Simulation summary

[PBEsol on r2SCAN+rVV10 geometries] a free-standing (101) film of 8 cation layers cut from polar orthorhombic (Pca21) Hf0.5Zr0.5O2, polar axis c, Hf and Zr in alternate planes, with 1 × (O²⁻ added on the positive face and O²⁻ taken off on the negative face) per 37 Å² cell (remark: not checked against measurements; includes the effect of the field from its faces' net charge; it may have no barrier to the lower form; only metastable): slab energy in excess of the bulk crystal divided by the total area of both surfaces = 1.938 J/m2, ΔE vs. bulk monoclinic (P21/c) = 611.7 meV per cation, formation energy per surface charge pair, referenced to the bare film (negative values are favorable) = 0.488 eV
[r2SCAN on r2SCAN+rVV10 geometries] polar o-phase (Pca21) HfO2 (001) film with 5 layers of metal ions and vacuum on both sides, polar axis c, bare, faces named by its polarization as cut (remark: not checked against measurements; the film left that phase as it relaxed, and what it became depends on the search): slab energy in excess of the bulk crystal divided by the total area of both surfaces = 1.705 J/m2, ΔE vs. bulk monoclinic (P21/c) = 619.3 meV per cation, vacuum-level shift on going from the negatively to the positively polarised face = -0.02 eV
[r2SCAN on r2SCAN+rVV10 geometries] unsupported w-GaN(0001) film (P6_3mc, 2 cation layers), bare, faces named by its polarization as cut (remark: not checked against measurements; the film left that phase as it relaxed, and what it became depends on the search): slab energy in excess of the bulk crystal divided by the total area of both surfaces = 1.373 J/m2, energy relative to bulk wurtzite (P63mc) = 752.6 meV per cation, vacuum-level shift on going from the negatively to the positively polarised face = 0.00 eV
[LDA on r2SCAN+rVV10 geometries] a free-standing (011) film of 8 cation layers cut from polar orthorhombic (Pca21) ZrO2, polar axis c, bare, faces named by its polarization as cut (remark: not checked against measurements; the film left that phase as it relaxed, and what it became depends on the search): slab energy in excess of the bulk crystal divided by the total area of both surfaces = 1.439 J/m2, ΔE vs. bulk monoclinic (P21/c) = 464.7 meV per cation, vacuum-level shift on going from the negatively to the positively polarised face = 0.00 eV
[HSE06 on r2SCAN+rVV10 geometries] (-201)-cut slab of θ-Al2O3 (C2/m) with 4 cationic layers and vacuum on both sides, indexed on a 11.8 × 2.9 × 5.6 Å cell, bare (remark: not checked against measurements; the film left that phase as it relaxed, and what it became depends on the search): slab energy in excess of the bulk crystal divided by the total area of both surfaces = 1.291 J/m2, energy relative to the bulk α (corundum, R-3c) phase = 458.8 meV per cation, abs. face-to-face vacuum-level offset = 0.00 eV
[r2SCAN+rVV10] a free-standing (0001) film of 10 cation layers cut from wurtzite (P63mc) ZnO, bare (remark: not checked against measurements; the relaxation didn't fully converge; unsure, as the film's gap is nearly or fully closed in r2SCAN+rVV10; includes the effect of the field from its faces' net charge): slab energy in excess of the bulk crystal divided by the total area of both surfaces = 2.155 J/m2, energy relative to bulk wurtzite (P63mc) = 243.1 meV per cation
[one-shot HSE06 on r2SCAN+rVV10 orbitals and geometries] a free-standing (010) film of 3 cation layers cut from β (C2/m) Ga2O3, indexed on a 12.2 × 3.0 × 5.8 Å cell, bare (remark: not checked against measurements; the film left that phase as it relaxed, and what it became depends on the search): slab energy in excess of the bulk crystal divided by the total area of both surfaces = 0.917 J/m2, energy relative to the bulk β (C2/m) phase = 659.7 meV per cation